First-principles data

crystal  space group  case  method  remark  result
TS1 for Ta–O cleavage by HF in the Ta₂O₅ cluster model TaO(OH)₂-OTaO(OH)₂ in aqueous solution  -  2 further explicit waters, etchant at 1 mol/L, a path on which the metal first binds the new group; at this point: Ta-F forms and H transfer  ωB97M-V/SMD//B3LYP-D4  -  Ta-O Wiberg bond order (bond to the leaving group) 0.90; intrinsic atomic orbital charge on the central Ta 1.99 e; intrinsic atomic orbital charge on the leaving O -0.82 e; Ta-F Wiberg bond order (forming bond) 0.10
H-terminated Si(110) (one H per surface Si atom)  -  etch step (*Si)(*SiH)2Si• + CCl4(g) → (*Si)(*SiH)2SiCl + CCl3(g) (the dangling bond taking Cl from CCl4), lateral cell size: 1.25 nm²  HSE06-D3(BJ)//r2SCAN+rVV10  this method missed its lab check on barriers; no saddle was found; semilocal DFT tends to lower or remove radicals' barriers; the barrier from the intact adsorbed state is unknown  overall barrier (largest rise from any state to a later one, desorption included) 0.34 eV
alpha-alumina  R-3c  La–C defect pair (La_Al–C_O), charge +1, spin 1/2, about C1 symmetry, nucleus: La with 9 O at 2.16 to 2.99 Å and 1 C at 2.38 Å, part of the defect, 2.38 Å from the atom with the most spin  r2SCAN on HSE06 geometries  this charge is never the stable one; the isotropic part lacks core polarization  isotropic ¹³⁹La hyperfine coupling a -25.9 MHz; axial ¹³⁹La hyperfine coupling b (A∥ = a + 2b) 16.5 MHz
a shorted capacitor of polar (Pca21) ZrO2 (001) between Mo(110) electrodes  -  8 cation planes thick, bcc Mo strained to fit the film, abrupt single-domain model, polarization counted from cubic fluorite, with 1/2 O added and 1/2 H added for each outermost cation at its top interface, polarized toward the top interface, planes counted from the interface that the polarization points away from  r2SCAN+rVV10  not checked against measurements  mean cation Bader charge in cation plane 7 2.68 e; mean cation Bader charge in cation plane 8 2.51 e
bare Ir(111) substrate  -  ordered monolayer of the thiol C7H8S (R-SH → RS* + ½ H2, R = benzyl), coverage 5.24 molecules nm⁻², 2 per surface cell  r2SCAN+rVV10 on rev-vdW-DF2 geometries  not checked against measurements  work function of the uncoated surface 5.64 eV
wurtzite AlN with Li on 4.17% of the cation sites and P on 4.17% of the cation sites  -  stress-free, one quasi-random Al44Li2P2N48 cell  r2SCAN+rVV10  -  mean bond length of Al 1.882 Å
InGaZnO4 (R3m) with P on 11.1% of the Zn sites (1.4×10²¹ cm⁻³)  -  crystal with Ga and Zn in separate layers, periodic array of neutral dopants, at the undoped r2SCAN lattice, site symmetry m, no spin-orbit coupling  HSE06 on r2SCAN geometries  not checked against measurements; the host is distorted throughout the cell; another form is close in energy, and other methods may prefer it  Fermi level above the conduction band edge (undoped host with as many electrons in jellium) 1.374 eV
wurtzite aluminum nitride  P6₃mc  Au replacing Al (Au_Al), charge -1, spin 1/2, about C3v symmetry, nucleus: Al with 4 N at 1.84 to 1.91 Å, 3.09 Å from the atom with the most spin, mean of 3 alike  r2SCAN on HSE06 geometries  -  quadrupole coupling eQVzz/h of ²⁷Al -2.97 MHz; net spin on the atom (in its Voronoi cell) 0.004 electrons